LAK on r²SCAN geometries gives an In atom (neighbours O at 2.07, 2.09, 2.22, 2.32, 2.35 and 2.39 Å; nearest metal Ga at 2.91 Å; 3.73 Å from the defect) at interstitial H (charge 0; as H on metal; nearest metals Zn at 1.8 Å, Zn at 1.8 Å, Zn at 3.4 Å, Zn at 3.4 Å and Ga at 3.5 Å) in low-density a-InGaZnO4 (ρ = 5.53 g/cm³) (remark: a learned potential made the glass; the isotropic part lacks core polarization; this form is never the stable one in HSE06) an isotropic hyperfine interaction with the indium-115 nucleus of -21.7 MHz, a ¹¹⁵In A-tensor principal value (smallest by absolute value) of -21.2 MHz, a ¹¹⁵In hyperfine interaction along the principal axis of second-strongest coupling of -21.9 MHz and a ¹¹⁵In hyperfine interaction along the principal axis of strongest coupling of -22.0 MHz. r²SCAN gives an In atom (neighbours O at 2.11, 2.15, 2.21, 2.21 and 2.22 Å; nearest metal Ga at 3.13 Å; 2.25 Å from the defect) at an O vacancy (charge +1; the missing O was bonded to 3 In and 1 Zn; nearest metals In at 2.0 Å, Zn at 2.1 Å, In at 2.3 Å, In at 2.3 Å and In at 3.7 Å) in amorphous In-Ga-Zn oxide (In:Ga:Zn = 2:1:1) (remark: not checked against measurements; a learned potential made the glass; it may ionize in a larger cell; this method's Ga and In couplings were 30 to 70% too small in two measured radicals; the isotropic part lacks core polarization; this form is never the stable one in HSE06) an isotropic hyperfine interaction with the indium-115 nucleus of 606 MHz, a ¹¹⁵In A-tensor principal value (smallest by absolute value) of 588 MHz, a ¹¹⁵In hyperfine interaction along the principal axis of second-strongest coupling of 589 MHz and a ¹¹⁵In hyperfine interaction along the principal axis of strongest coupling of 642 MHz. LAK on r²SCAN geometries gives an In atom (neighbours O at 2.12, 2.14, 2.22, 2.24, 2.31 and 2.44 Å; nearest metal In at 3.10 Å; 4.93 Å from the defect) at an O vacancy (charge +1; the missing O was bonded to 1 In and 2 Ga; nearest metals Ga at 1.7 Å, Ga at 1.7 Å, In at 2.6 Å, In at 3.6 Å and In at 3.9 Å) in a-InGaO (In:Ga = 1:1) (remark: not checked against measurements; a learned potential made the glass; the isotropic part lacks core polarization; this form is never the stable one in HSE06) an isotropic hyperfine interaction with the indium-115 nucleus of 120 MHz, a ¹¹⁵In A-tensor principal value (smallest by absolute value) of 118 MHz, a ¹¹⁵In hyperfine interaction along the principal axis of second-strongest coupling of 118 MHz and a ¹¹⁵In hyperfine interaction along the principal axis of strongest coupling of 125 MHz. LAK on r²SCAN geometries predicts that an In atom (neighbours O at 2.10, 2.10, 2.15, 2.29 and 2.52 Å; nearest metal Ga at 2.90 Å; 4.45 Å from the defect) at an O vacancy holding one H (charge 0; as H on metal; the missing O was bonded to 1 In, 1 Ga and 1 Zn; nearest metals In at 2.0 Å, Zn at 2.1 Å, Ga at 2.5 Å, Ga at 3.2 Å and Zn at 3.5 Å) in In-Ga-Zn oxide (amorphous, 1:2:1 metal atomic ratio) (remark: not checked against measurements; a learned potential made the glass; the isotropic part lacks core polarization; this form is never the stable one in HSE06) has an isotropic hyperfine interaction with the indium-115 nucleus of 1197 MHz, a ¹¹⁵In A-tensor principal value (smallest by absolute value) of 1137 MHz, a ¹¹⁵In hyperfine interaction along the principal axis of second-strongest coupling of 1141 MHz and a ¹¹⁵In hyperfine interaction along the principal axis of strongest coupling of 1313 MHz.